Simulation summary

With r²SCAN and r²SCAN+rVV10, we obtain for K(NH3)2NH2 (C2221) a clamped-ion dielectric permittivity ε(∞) of 2.49, an ionic dielectric constant ε<sub>ion</sub> of 3.50, an optical index n of 1.58, a linear birefringence of 0.121, a reflectance in the transparent region below the gap of 0.050 and an electronic polarizability volume of 8.44 Å³ per formula unit.

Calculations on mobile holes (h⁺) in double perovskite LiLa<sub>2</sub>SbO<sub>6</sub> with HSE06 + spin-orbit coupling yield a thermoelectric power (TEP) at 300 K with doping of 1e+18 per cubic centimetre of 714 μV/K, a thermoelectric power (TEP) at 300 K with doping of 1e+19 per cubic centimetre of 516 μV/K, a thermoelectric power (TEP) at 300 K with doping of 1e+20 per cubic centimetre of 328 μV/K and a thermoelectric power (TEP) at 300 K with doping of 1e+21 per cubic centimetre of 165 μV/K.

Calculations on electrons in TaNiP (Pnma) with HSE06 + spin-orbit coupling yield a thermoelectric power (TEP) at 600 K with doping of 1e+18 per cubic centimetre of 17 μV/K, a thermoelectric power (TEP) at 600 K with doping of 1e+19 per cubic centimetre of 15 μV/K, a thermoelectric power (TEP) at 600 K with doping of 1e+20 per cubic centimetre of -5 μV/K and a thermoelectric power (TEP) at 600 K with doping of 1e+21 per cubic centimetre of -69 μV/K.

Calculations on mobile holes (h⁺) in Ca2 N3 Nb1 (C2/c, No. 15) with HSE06 + spin-orbit coupling yield a thermoelectric power (TEP) at 900 K with doping of 1e+18 per cubic centimetre of 601 μV/K, a thermoelectric power (TEP) at 900 K with doping of 1e+19 per cubic centimetre of 404 μV/K, a thermoelectric power (TEP) at 900 K with doping of 1e+20 per cubic centimetre of 215 μV/K and a thermoelectric power (TEP) at 900 K with doping of 1e+21 per cubic centimetre of 72 μV/K.

With r²SCAN, we obtain for CuAu-ordered Ga<sub>0.5</sub>Al<sub>0.5</sub>N an ordinary refractive index of 2.194 and an index of refraction for c-polarized light of 2.188.

Calculations on Ce1 Cr1 S3 (Pnma, No. 62) (T = 300 K) with r²SCAN yield a frequency ω at which the normalized cumulative κ<sub>L</sub> of 100 nm grains reaches 50% of 86 cm-1 and a frequency ω at which the normalized cumulative κ<sub>L</sub> of 100 nm grains reaches 90% of 196 cm-1.

With r²SCAN, we obtain for Cd1 Li1 O4 P1 (Pna2<sub>1</sub>, No. 33) a largest longitudinal piezoelectric stress constant of 0.58 C/m², a maximum d<sub>33</sub> over all directions of 6.1 pC/N, a max. piezo charge constant d (shear mode) of 12.9 pC/N, a magnitude of d<sub>h</sub> of 7.0 pC/N, a largest longitudinal piezoelectric voltage constant of 73.7 mV m/N and a maximum clamped-film piezoelectric constant e<sub>31</sub>,f of 0.90 C/m².

With r²SCAN+U, we obtain for Cr1 O12 P3 Sr1 Ti1 (R3c, No. 161) (remark: has imaginary modes) a maximum imaginary frequency in the phonon spectrum (given as negative) of -47 cm-1, an upper limit of the phonon spectrum of 1240 cm-1 and an ω<sub>LO</sub>,max at Γ of 1240 cm-1.

With r²SCAN, we obtain for Li6O(PO4)Br (F-43m) a largest longitudinal piezoelectric stress constant of 0.63 C/m², a maximum d<sub>33</sub> over all directions of 8.2 pC/N, a max. piezo charge constant d (shear mode) of 14.1 pC/N, a magnitude of d<sub>h</sub> of 0.0 pC/N, a largest longitudinal piezoelectric voltage constant of 90.0 mV m/N and a maximum k_t² of 4.0 %.

With r²SCAN, we obtain for Mg1 O6 Y2 Zr1 (P2<sub>1</sub>/c, No. 14) (T = 300 K) a lattice thermal conductivity of 3.3 W m⁻¹ K⁻¹, a phonon thermal conductivity of the isotopically pure crystal of 3.3 W m⁻¹ K⁻¹, a κ<sub>ph</sub> with boundary scattering for 100 nm grains of 2.5 W m⁻¹ K⁻¹, a lattice component of thermal diffusivity of 1.2 mm²/s, a volumetric specific heat at constant volume of 2.67 MJ/(m³ K) and an anharmonic phonon linewidth as a percentage of phonon frequency (weighted by heat capacity) of 3.1.

With r²SCAN, we obtain for YRuO3 (Pnma) a first moment of the normalized yttrium partial phonon density of states of 176 cm-1, a first moment of the normalized ruthenium partial phonon density of states of 234 cm-1 and a first moment of the normalized oxygen partial phonon density of states of 442 cm-1.

With r²SCAN, we obtain for Ge1 La1 Ru1 (P4/nmm, No. 129) a phonon free energy F<sub>ph</sub>(50 K) of 26 meV per atom, a phonon free energy F<sub>ph</sub>(100 K) of 21 meV per atom, a phonon free energy F<sub>ph</sub>(200 K) of -1 meV per atom, a phonon free energy F<sub>ph</sub>(298 K) of -34 meV per atom, a phonon free energy F<sub>ph</sub>(600 K) of -179 meV per atom and a phonon free energy F<sub>ph</sub>(1000 K) of -432 meV per atom.

Calculations on BiMgO(PO4) (P21/c) with r²SCAN yield a clamped-ion dielectric permittivity ε(∞) of 3.49, an ionic dielectric constant ε<sub>ion</sub> of 9.63, an optical index n of 1.87, a linear birefringence of 0.104, a reflectance in the transparent region below the gap of 0.092 and an electronic polarizability volume of 11.0 Å³ per formula unit.

With r²SCAN, we obtain for O6 Pt2 Rh1 Zn1 (Cmmm, No. 65) (remark: has imaginary modes; without LO-TO splitting) a top zone-centre optical mode of 736 cm-1.

Calculations on Y<sub>2</sub>Ti<sub>2</sub>O<sub>5</sub>S<sub>2</sub> (YTOS) (I4/mmm, No. 139) with HSE06 + spin-orbit coupling yield an undoped electrical conductivity over relaxation time at 900 K of 6.3e-05 ×10¹⁸ per Ω m s.

With r²SCAN+U and HSE06, we obtain for Fe3 Nb1 O14 Si2 Sr3 (P321, No. 150) a largest longitudinal piezoelectric stress constant of 0.43 C/m², a maximum d<sub>33</sub> over all directions of 7.8 pC/N, a max. piezo charge constant d (shear mode) of 15.8 pC/N, a magnitude of d<sub>h</sub> of 0.0 pC/N, a largest longitudinal piezoelectric voltage constant of 64.8 mV m/N and a maximum k_t² of 1.2 %.

With r²SCAN, we obtain for LuAsO4 (I41/amd) (at 300 K) a phonon frequency below which 50% of the heat is carried of 65 cm-1 and a phonon frequency below which 90% of the heat is carried of 156 cm-1.

With HSE06 + spin-orbit coupling, we obtain for mobile holes (h⁺) in ordered Cd<sub>0.75</sub>Zn<sub>0.25</sub>Te (I-42m, No. 121) a thermoelectric power (TEP) at 600 K with doping of 1e+18 per cubic centimetre of 558 μV/K, a thermoelectric power (TEP) at 600 K with doping of 1e+19 per cubic centimetre of 361 μV/K, a thermoelectric power (TEP) at 600 K with doping of 1e+20 per cubic centimetre of 177 μV/K and a thermoelectric power (TEP) at 600 K with doping of 1e+21 per cubic centimetre of 59 μV/K.

Calculations on NaMnP (P4/nmm) (at 300 K) with r²SCAN yield a phonon frequency below which 50% of the heat is carried of 71 cm-1 and a phonon frequency below which 90% of the heat is carried of 155 cm-1.

With r²SCAN + spin-orbit coupling, we obtain for mobile holes (h⁺) in Ge1 I1 O6 Rb1 (P312, No. 149) (remark: The holes are so heavy that they may hop rather than move in bands, which the calculation assumes) a thermoelectric power (TEP) at 600 K with doping of 1e+18 per cubic centimetre of 896 μV/K, a thermoelectric power (TEP) at 600 K with doping of 1e+19 per cubic centimetre of 697 μV/K, a thermoelectric power (TEP) at 600 K with doping of 1e+20 per cubic centimetre of 499 μV/K and a thermoelectric power (TEP) at 600 K with doping of 1e+21 per cubic centimetre of 299 μV/K.

Calculations on BaRh2B2 (I4/mmm) with r²SCAN yield an upper limit of the phonon spectrum of 642 cm-1, a first moment of the normalized phonon density of states of 287 cm-1, a first-moment Debye temperature of 550 K, a widest phononic band gap of 107 cm-1, a zero-point energy of 53.3 meV per atom and a constant-volume specific heat capacity at 298 K of 0.281 kJ/(kg K).

With r²SCAN+rVV10, we obtain for Au1 Se2 Y1 (Pmn2<sub>1</sub>, No. 31) an E above hull of 68 meV per atom, a cohesive energy of the solid of 4.72 eV per atom, a D<sub>calc</sub> of 7.39 g/cm^3 and a formation enthalpy with spin-orbit coupling of -1.316 eV per atom.

Calculations on Ag1 Ga1 La2 S5 (Cmc2<sub>1</sub>, No. 36) with r²SCAN yield a static dielectric constant of 19.

Calculations on Ga1 Zr2 (I4/mcm, No. 140) with r²SCAN yield an a-axis resistivity at 300 K of 50 μΩ·cm and a ρ (I ∥ c) at 300 K of 26 μΩ·cm.